When Sr2Ir3AgGa4 [P-4m2] is calculated with r2SCAN, the states at the Fermi level per eV per atom of its element (Sr 4d) is 0.31, the states at the Fermi level per eV per atom of its element (Ir 5d) is 0.49, the states at the Fermi level per eV per atom of its element (Ag 4d) is 0.078, the states at the Fermi level per eV per atom of its element (Ga 4s) is 0.057 and the states at the Fermi level per eV per atom of its element (Ga 4p) is 0.41. We ran r2SCAN on LaRh2Al9 [P6/mmm] and found that its reflectance (450 nm) is 58 %, its reflectance (550 nm) is 62 %, its reflectance (633 nm) is 65 % and its reflectance (650 nm) is 65 %. When C24H24O18Yb2 [P-1] is calculated with r2SCAN+rVV10, the electrons per atom (filled shells, Yb 5d) is 1.2, the band centre from the valence band top (filled shells, Yb 5d) is -4.17 eV, the electrons per atom (filled shells, Yb 4f) is 13, the band centre from the valence band top (filled shells, Yb 4f) is -1.55 eV, the electrons per atom (filled shells, H 1s) is 0.5 and the band centre from the valence band top (filled shells, H 1s) is -5.97 eV. When La4AgAuN [Cmcm] is calculated with r2SCAN, the colour CIELAB (L*) is 77, the colour CIELAB (a*) is 1, the colour CIELAB (b*) is 6 and the colour CIELAB (C*) is 6.